Calculated properties

## tetragonal intermetallic PtPb4 (P4/nbm, tetragonal), (101) facet, film 8.9 angstroms in thickness
PBEsol results
density of states within about 0.2 eV of the Fermi level: 0.541 states/eV per atom

## ReSi (P213), (001) surface, 9.5 Å film
PBEsol results
density of states within about 0.2 eV of the Fermi level: 0.601 states/eV per atom